Simulation summary

triclinic S5V3 (P-1)
functional: DFT-r2SCAN
remark: doubtful
density of states N(E) averaged over approximately EF ± 0.4 eV: 0.397 states/eV per atom
spin polarisation near the Fermi level: 30.80 %
maximum local spin moment: 1.751 μB

tetragonal GeNiRu2Si2 (P4/mmm)
functional: vdW-DF2
density of states N(E) averaged over approximately EF ± 0.2 eV: 0.368 states/eV per atom

hexagonal MoN4Nb3 (P-6m2)
functional: TM
density of states N(E) averaged over approximately EF ± 0.4 eV: 0.339 states/eV per atom

Sr3SiO5 (P4/ncc), Bi substituting for Sr (6-fold site), 1 in 12
functional: DD-RSH-CAM
calculated E_LUMO − E_HOMO: 3.170 eV
net spin magnetic moment per cell: 1 μB
maximum local spin moment: 0.222 μB

(010) orthorhombic Ag5AuZn6 surface (Cmmm), 19.7 Å film
functional: DFT-r2SCAN
surface energy σ: 1.0 J/m^2

tetragonal CrN2Nb2Ru (P4mm)
functional: WC
calculated bandgap energy: 0.0 eV

hexagonal MoN4V3 (P-6m2)
functional: PET-OMAD-S (machine-learned potential)
elastic-constant Debye temperature TD: 915.6 K

NbRh3 (Pm-3m), (111) surface, 6.7 Å film
functional: HSE12+SOC
calculated bandgap energy: 0.0 eV

monoclinic CdHgSSe (Cm)
functional: DFT-PBEsol
cell parameter a: 27.72 Å
b: 4.229 Å
unit-cell edge length c: 7.317 Å

tetragonal Ge4LaSr (I-4m2), V_Sr^0 defect, 30-atom cell, from the pure elements
functional: DFT-r2SCAN
formation energy E_f: 3.0 eV

(110) cubic Cs2F6GaRb surface (Fm-3m), 6.5 Å film
functional: DFT-HSE06
E_vac − E_VBM: 8.1 eV

(11-20) hexagonal La2NiPdSb2 surface (P-6m2), 9.0 Å film
functional: DFT-PBEsol
conduction band minimum below the vacuum level: 3.7 eV

monoclinic Mo5S6Se4 (Cm)
functional: r2SCAN+D3(BJ)
calculated min. direct gap: 1.528 eV

cubic Co2InTa (Fm-3m)
functional: DFT-PBEsol
magnetic moment: 0.5 μB per atom

(110) tetragonal Ir5MgW4 surface (P4/mmm), 5.9 Å film
functional: r2SCAN+D3(BJ)
remark: doubtful
density of states N(E) averaged over approximately EF ± 0.2 eV: 0.719 states/eV per atom

tetragonal CaIn7Pd2 (I4/mmm), V_In^0 defect (5-fold site), 30-atom cell, from the pure elements
functional: vdW-DF-cx
remark: doubtful: it includes the strain energy of another functional's geometry
formation energy E_f: 1.4 eV

orthorhombic plutonium triiodide (PuI3) (Cmcm)
functional: optPBE-vdW
remark: doubtful: it includes the strain energy of another functional's geometry
E_f: -1.5 eV atom⁻¹
experiment: formation enthalpy = -133 kcal/mol (298 K)

rhombohedral AuCo3Sb12 (R-3)
functional: DFT-PBEsol
density of states N(E) averaged over approximately EF ± 0.4 eV: 0.433 states/eV per atom

monoclinic BrRhTe (P2_1/m), freestanding sheet, 2 layers
functional: HSE06+D3
calculated bandgap energy: 1.2 eV

tetragonal BiCu3Se4 (I-42m)
functional: vdW-DF-C09
density of states N(E) averaged over approximately EF ± 0.4 eV: 0.582 states/eV per atom

rhombohedral AsTe2Tl (R-3m)
functional: rSCAN
calculated bandgap energy: 0.4 eV
experiment: AsTe2Tl (amorphous): optical gap = 0.62 eV (300 K)

CdHgSeTe (R3m), (11-20) surface, 6.7 Å film
functional: DFT-HSE06
calculated min. direct gap: 1.665 eV

monoclinic HgMgTe4Zn2 (Pm)
functional: DFT-PBEsol
E_f: -0.4 eV atom⁻¹

(100) tetragonal Ga2GeMgN4 surface (I-42m), 11.4 Å film
functional: mBEEF
conduction band minimum below the vacuum level: 5.9 eV